Computed values

Formula	Symmetry	Functional	n (E ∥ a, λ = 589 nm)	Refractive index n along [010] at λ = 589 nm	c-axis refractive index at 589 nm
SrBiO2I	Cmcm	r2SCAN shifted to the HSE06 gap	2.22	2.13	2.24